Simulation summary

Task: estimate the DFT (r2SCAN) result for Sc2Rh5Te in Pbam.
Answer: mean interband ε2 from 800 to 2500 nm 35

Task: estimate the DFT (r2SCAN) result for CaIr2B2 in Fddd.
Answer: mean interband ε2 from 800 to 2500 nm 22

Q: What does DFT (r2SCAN) give for Pd5PtCu6 in C2/m?
A: The mean interband ε2 from 800 to 2500 nm is 31.

Q: What does r²SCAN+rVV10 give for CaLaAu2Sb2 in P63/mmc?
A: The mean interband ε2 from 800 to 2500 nm is 11.

Q: What does DFT (r2SCAN) give for C14 ZrFe2 in P63/mmc?
A: The mean interband ε2 from 800 to 2500 nm is 39.

Q: What does DFT (r2SCAN) give for Hf6RuTe2 in P-62m?
A: The mean interband ε2 from 800 to 2500 nm is 34.

Q: What does DFT (r2SCAN) give for SrZnGe in P-6m2?
A: The mean interband ε2 from 800 to 2500 nm is 9.0.

Task: estimate the DFT (r2SCAN) result for Sr2Pt7 in R-3m.
Answer: mean interband ε2 from 800 to 2500 nm 46

Q: What does DFT (r2SCAN) give for Tm3Ru2Ge3 in Cmcm?
A: The mean interband ε2 from 800 to 2500 nm is 25.

Task: estimate the DFT (r2SCAN) result for Ca2RhB10 in Pbam.
Answer: mean interband ε2 from 800 to 2500 nm 9.7

Task: estimate the DFT (r2SCAN) result for Zr2PtGa2 in P4/mbm.
Answer: mean interband ε2 from 800 to 2500 nm 24

Q: What does DFT (r2SCAN) give for MgAg3Au2 in Cmmm?
A: The mean interband ε2 from 800 to 2500 nm is 34.

Q: What does DFT (r2SCAN) give for Sc3PdSi3 in C2/m?
A: The mean interband ε2 from 800 to 2500 nm is 31.

Task: estimate the DFT (r2SCAN) result for La3CuGa3Ge2 in P-62m.
Answer: mean interband ε2 from 800 to 2500 nm 35

Task: estimate the DFT (r2SCAN) result for CsCu4S3 in P4/mmm.
Answer: mean interband ε2 from 800 to 2500 nm 3.2

Task: estimate the DFT (r2SCAN) result for Sc2InS in R3m.
Answer: mean interband ε2 from 800 to 2500 nm 25

Q: What does DFT (r2SCAN) give for Rh6CuAl5 in Cmmm?
A: The mean interband ε2 from 800 to 2500 nm is 24.

Q: What does DFT (r2SCAN) give for Mo3Rh5 in Amm2?
A: The mean interband ε2 from 800 to 2500 nm is 73.

Q: What does DFT (r2SCAN) give for HfNi5Si in P4/mmm?
A: The mean interband ε2 from 800 to 2500 nm is 28.

Q: What does DFT (r2SCAN) give for Zr3Ta2Ge3 in P63/mcm?
A: The mean interband ε2 from 800 to 2500 nm is 31.

Task: estimate the DFT (r2SCAN) result for Pd15In4Bi in P4/mmm.
Answer: mean interband ε2 from 800 to 2500 nm 38

Task: estimate the DFT (r2SCAN) result for Y2AuGa in P4/mmm.
Answer: mean interband ε2 from 800 to 2500 nm 27

Q: What does DFT (r2SCAN) give for ScMgGa2 in Cmcm?
A: The mean interband ε2 from 800 to 2500 nm is 28.

Q: What does DFT (r2SCAN) give for CaLaCo4B4 in P4/mmm?
A: The mean interband ε2 from 800 to 2500 nm is 21.